DFT results

Crystal, Space group, System, expt., Functional, Remark, Result
ScGaO3, C2/m, "(100) surface, 6.3 Å film", -, DFT (LDA), doubtful: it includes the strain energy of another functional's geometry, surface energy 0.8 J/m²
monoclinic NbMoS4 (niobium molybdenum sulfide), Cm, "freestanding sheet, 1 monolayer", -, optB88-vdW, -, calculated energy gap 0.0 eV
tetragonal tungsten disilicide, -, "Mo_{W} center, -1.2% (001) epitaxial strain, dopant fraction 1/9", -, rev-vdW-DF2, doubtful: it includes the strain energy of another functional's geometry, ΔE_sub -0.6 eV
tetragonal ThTc2Si2 (thorium technetium silicide), I4/mmm, "neutral Si_{Tc} center, biaxially strained by +1.6% in the (001) plane (ordered-cell indices), supercell of 25 atoms, chemical potentials of the pure elements", -, DFT-r2SCAN, -, formation enthalpy 0.8 eV
monoclinic BaSrHfSnO6, P2/m, -, -, SCAN, -, calculated energy gap 4.1 eV
WS2 (tungsten disulfide), -, "neutral V_{W} center in a sheet, 36 atoms per supercell", -, DFT-HSE06, -, E_vac − E_CBM 5.3 eV
monoclinic AuAl intermetallic, P21/m, -, -, DFT-PBE, -, shortest interatomic distance 2.617 Å
rhombohedral Fe3Co intermetallic, R-3m, "Ni_{Co} center, with 20% nickel", -, DFT-PBEsol, -, lattice parameter along the a axis 7.911 Å; c 2.429 Å; avg. dopant–NN distance (8 neighbors) 2.439 Å; atomic volume change ΔΩ/Ω0 -0.028 %
hexagonal MoN (molybdenum mononitride), P63/mmc, -, -, DFT-PBE, -, DOS within ~0.2 eV of EF 0.377 states/eV per atom
In4Sb3P, P-43m, "Zn substituting for In, 25% Zn", -, DFT-PBEsol, -, calculated energy gap between occupied and unoccupied states 0.000 eV
orthorhombic LaWB4 (lanthanum tungsten boride), Cmmm, -, -, revTPSS, doubtful: it includes the strain energy of another functional's geometry, formation energy per atom -0.5 eV per atom
zinc-blende AlP, F-43m, "(110) surface, 9.7 Å film", -, DFT-r2SCAN, doubtful: it includes the strain energy of another functional's geometry, surface energy 1.1 J/m²
Heusler LiIrGa2, -, -, -, DFT-r2SCAN, -, formation energy per atom -0.6 eV per atom
monoclinic ordered Ta0.5Nb0.5VO5, Pm, -, -, DFT-r2SCAN, doubtful, me* 1.56 mₑ
tetragonal CuSnO2 (copper tin oxide), P4mm, "freestanding sheet, 1 monolayer", -, PBE+D3, doubtful, vacuum work function 5.1 eV
tetragonal Hf2MnCo intermetallic, P4/mmm, -, -, DFT (LDA), -, calculated energy gap 0.0 eV
rutile ZnF2, P42/mnm, "(110) surface, 10.2 Å film", -, DFT-PBE, -, ionisation energy 8.1 eV
cubic Ca2Si (dicalcium silicide), Fm-3m, "(111) face, slab thickness = 8.3 Å", bulk Ca2Si (Pnma): band gap = 0.9 eV (298 K), DFT-PBE, -, "calculated direct gap Eg,dir 0.904 eV"
(110) CsCl-type CaCd surface, -, slab thickness = 13.3 Å, -, PET-OMat-S (machine-learned potential), -, surface energy 0.5 J/m²
triclinic YScTa2O8 (yttrium scandium tantalum oxide), P1, -, -, DFT-PBEsol, doubtful, hole eff. mass (directional harmonic avg.) 3.663 mₑ
In4Al3P5As2, Cm, "neutral P-on-As antisite (next to 1 Al and 3 In), 42-atom cell, from the pure elements", -, MACE-MPA-0 (machine-learned potential), -, formation enthalpy -0.3 eV
(100) orthorhombic ordered Mg0.2Zn0.8S surface, Imm2, slab thickness = 5.7 Å, -, r2SCAN+D4, -, E_vac − E_CBM 3.2 eV
Sn3Ge2Si, P3m1, "Bi substituting for Sn (next to 3 Ge and 1 Sn), 1 in 12", -, DFT-PBE, -, lattice parameter along the a axis 4.382 Å; c 10.73 Å; avg. dopant–NN distance (4 neighbors) 2.851 Å; atomic volume change ΔΩ/Ω0 2.023 %
orthorhombic SiO2 (silica), Pna21, "(010) face, slab thickness = 10.6 Å", -, DFT-PBEsol, -, average nearest-neighbor distance 1.596 Å; geometric slab thickness excluding atomic radii 9.472 Å; shortest interatomic distance 1.520 Å
cubic MnFe intermetallic, Pm-3m, -, -, DFT (LDA), -, DOS spin polarization near EF 45.38 %; largest atomic spin magnetic moment 1.565 μ_B
rhombohedral ScLaBiFeO6, R3, -, -, DFT-PBEsol, not the ground state, formation energy per atom -2.4 eV per atom
orthorhombic In3PAs2, Imm2, -, -, DFT (LDA), without LO-TO splitting, ω_max(Γ) 315 cm^-1
Fe4Ni, Fmmm, "(010) surface, 8.0 Å film", -, DFT-PBEsol, doubtful: it includes the strain energy of another functional's geometry, surface energy 2.9 J/m²
monoclinic Al4Ga2PAs2Sb3, Pm, -, -, DFT-HSE06, doubtful: it includes the strain energy of another functional's geometry, mixing enthalpy with respect to Pm Ga6PAs2Sb3 and Pm Al6PAs2Sb3 6.364 meV per atom
monoclinic In3Se2S, Cm, -, -, PBE+D3(BJ), -, me* 0.09 mₑ
hexagonal PdAu intermetallic, P-6m2, "(11-20) face, slab thickness = 5.6 Å", -, DFT-PBEsol, -, vacuum work function 5.3 eV
cubic MoO2 (molybdenum dioxide), Fd-3m, "(001) face, slab thickness = 8.1 Å", -, r2SCAN+rVV10, -, ionisation energy 4.4 eV